Computed values

When Al4N2PAs in Cm (on the lattice of Ga4N2PAs) is calculated with r2SCAN meta-GGA, the average nearest-neighbor distance ⟨d$_{NN}$⟩ is 2.060 angstrom and the average Al-site bond length (first coordination sphere) is 2.104 angstrom.
When O$_{2}$PbV in R$\bar{3}$m, rhombohedral (moments at tetrahedral angles) is calculated with DFT (PBEsol), the average nearest-neighbor distance ⟨d$_{NN}$⟩ is 2.139 angstrom.
When CsKTeF6 in P312 (+3.6% shear strain between [0001] and [11-20]) is calculated with HSE06 hybrid DFT, the average nearest-neighbor distance ⟨d$_{NN}$⟩ is 2.244 angstrom, the d$_{min}$(K–first shell) is 2.664 angstrom and the longest K bond length in the first coordination shell is 2.680 angstrom.
When Co2Pd2Cu3 in Imm2 (on the lattice of Co2Pd2Ni3) is calculated with DFT (PBEsol), the average nearest-neighbor distance ⟨d$_{NN}$⟩ is 2.504 angstrom and the mean distance d$_{avg}$ of the 12 nearest atoms from the Cu site is 2.546 angstrom.
When Ag$_{3}$FO$_{4}$S in P$\bar{4}$3m, cubic ((001) biaxial strain, ε$_{∥}$ = -3.6%, ε$_{⊥}$ = 0) is calculated with HSE06 hybrid DFT, the average nearest-neighbor distance ⟨d$_{NN}$⟩ is 1.891 angstrom, the d$_{min}$(F–first shell) is 2.432 angstrom and the longest F bond length in the first coordination shell is 2.801 angstrom.
We ran DFT (PBEsol) on Ba$_{2}$Ca$_{2}$LiZn in Amm2, orthorhombic (remark: doubtful) and found that its average nearest-neighbor distance ⟨d$_{NN}$⟩ is 3.130 angstrom, its cell parameter along the c axis is 23.02 angstrom and its mean distance d$_{avg}$ of the 2 nearest atoms from the Li site is 2.722 angstrom.
When Cd4Pd2GaAl in P-6m2 (on the lattice of Mg4Pd2GaAl) is calculated with r2SCAN meta-GGA, the average nearest-neighbor distance ⟨d$_{NN}$⟩ is 2.680 angstrom and the mean distance d$_{avg}$ of the 11 nearest atoms from the Cd site is 2.908 angstrom.
When CoSi$_{2}$TaV in I$\bar{4}$m2, tetragonal (at the lattice parameters of ZrTaCoSi$_{2}$) is calculated with DFT (PBEsol), the average nearest-neighbor distance ⟨d$_{NN}$⟩ is 2.474 angstrom and the mean distance d$_{avg}$ of the 8 nearest atoms from the V site is 2.895 angstrom.
We ran r2SCAN meta-GGA on IrRu$_{7}$ in Fm$\bar{3}$m, cubic (sheared by +0.75% between the [110] and [001] axes) and found that its average nearest-neighbor distance ⟨d$_{NN}$⟩ is 2.678 angstrom, its d$_{min}$(Ir–first shell) is 2.678 angstrom and its longest Ir bond length in the first coordination shell is 2.692 angstrom.
When RuCo8 in I4/mmm (on the lattice of RuIr8) is calculated with r2SCAN meta-GGA, the average nearest-neighbor distance ⟨d$_{NN}$⟩ is 2.682 angstrom and the mean distance d$_{avg}$ of the 12 nearest atoms from the Co site is 2.716 angstrom.
We ran DFT (PBEsol) on inverse spinel magnesium orthotitanate in Imma, orthorhombic ((010) biaxial strain, ε$_{∥}$ = +3%, ε$_{⊥}$ = 0) and found that its average nearest-neighbor distance ⟨d$_{NN}$⟩ is 1.994 angstrom, its d$_{min}$(Mg–first shell) is 1.991 angstrom and its longest Mg bond length in the first coordination shell is 2.174 angstrom.
We ran rVV10 on C$_{12}$H$_{16}$NiO$_{2}$Se$_{8}$ in P$\bar{1}$, triclinic (at the lattice parameters of C$_{12}$H$_{16}$NiO$_{2}$S$_{8}$) and found that its average nearest-neighbor distance ⟨d$_{NN}$⟩ is 1.337 angstrom and its average Se-site bond length (first coordination sphere) is 1.933 angstrom.